Simulation summary

## MnCr2Se4 (#12)
r2SCAN+rVV10 results
largest atomic moment: 4.27 μB
magnetisation: 0.00 T
lead of parallel spins over the best other order: -16 meV per magnetic atom

## TeSe2 (P2)
r2SCAN+D3 results
net magnetic moment: 0.00 μB/atom

## Li2SnSe3 (#9)
optB86b-vdW results
net magnetic moment: 0.00 μB/atom

## Cs2NbVBr6 (#164)
r2SCAN+U results
density: 4.50 g/cm³

## Ca6Fe17O32 (#8)
r2SCAN+U results
remark: the magnetic order is undecided
largest atomic moment: 3.97 μB
magnetisation: 0.42 T
lead of parallel spins over the best other order: -78 meV per magnetic atom

## CaPu2O6 (#15)
r²SCAN results
largest atomic moment: 2.85 μB
magnetisation: 0.61 T
lead of parallel spins over the best other order: 7 meV per magnetic atom

## ErBi2O4I (#123)
GGA-PBE results
remark: 4f moments left out
net magnetic moment: 0.00 μB/atom

## FeTaCl2F6 (#83)
r2SCAN+U results
formation energy: -2.64 eV/atom

## YSeF (Cmcm)
r2SCANh results
net magnetic moment: 0.00 μB/atom

## RbMoF4 (#5)
r²SCAN results
calculated least direct gap: 2.56 eV

## CaAgP (#189)
r2SCAN+rVV10 results
formation energy: -0.88 eV/atom

## GdMnAu2 (#166)
r²SCAN results
shear modulus: 32 GPa
Young's modulus: 87 GPa